First-principles data

Compound; Symmetry; System; Functional; Result
Sn3MgO4; Amm2; +0.8% biaxial strain in the (001) plane; PBE+D3(BJ); "a-axis length 3.937 Å; b lattice parameter 7.607 Å; lattice parameter c 9.338 Å; density 5.277 g/cm3; mean nearest-neighbour distance 2.119 Å; shortest O–X distance (X in the first shell) 2.005 Å"
orthorhombic SnGe9; Imm2; +1.6% uniaxial deformation along [001]; PET-MAD-S 1.6 (machine-learned potential); volume per atom 24 Å3/atom